DFT results

DD-PBE0 on HSE06 geometries run on zinc-blende gallium arsenide [F-43m, No. 216], oxygen replacing arsenic adjacent to a hydrogen interstitial (O_As–H_i), charge +1, spin 1/2, about Cs symmetry, nucleus: As with 4 Ga at 2.45 Å, 6.09 Å from the atom with the most spin, mean of 2 alike (remark: this charge is never the stable one; the sign means little, as η is near 1) finished: ⁷⁵As nuclear quadrupole coupling constant = -4.10 MHz